DFT results

According to HSE06+D3, ε-InSe (space group P-6m2) (+2.4% uniaxial strain along [0001]) has a cell volume per atom of 30.7 Å³/atom.